Simulation summary

Formula  Symmetry  Case  Functional  Remark  Result
La2YSc  R3m  -  SevenNet-0 (machine-learned potential)  -  mean atomic volume 33.0 Å³/atom
Ru5Co  R32  -  DFT-PBEsol  -  near-Fermi-level density of states (DOS, window half-width ≈ 0.2 eV) 0.973 states/eV per atom
In4Bi(001) surface  C2/m, no. 12  5.5 Å film  DFT-HSE06  doubtful: it includes the strain energy of another functional's geometry  surface energy per unit area 0.32 J/m^2
Cs2FeNiC6N6  Fm-3m, no. 225  neutral N antisite on the C site (NC), 32-atom cell  DFT-HSE06  doubtful  calculated widest gap in the density of states around EF 2.855 eV
CaZn4Si3  P4/mmm, no. 123  neutral Si self-interstitial (Si_i), 32-atom cell  DFT-r2SCAN  -  near-Fermi-level density of states (DOS, window half-width ≈ 0.4 eV) 0.205 states/eV per atom
ScZr5N6  C2/m, no. 12  -  DFT (LDA)  -  near-Fermi-level density of states (DOS, window half-width ≈ 0.4 eV) 0.306 states/eV per atom
Ra2ZnBi2  C2/c, no. 15  neutral Bi monovacancy (VBi), 30-atom cell  DFT-HSE06  -  calculated widest gap in the density of states around EF 0.540 eV; calculated HOMO-LUMO energy gap ΔEHL 0.000 eV
Ba2DyNbO6  Fm-3m, no. 225  -  TASK  -  near-Fermi-level density of states (DOS, window half-width ≈ 0.4 eV) 0.420 states/eV per atom; spin polarization ratio near the Fermi energy -99.98 %; maximum site-projected spin moment 4.775 μB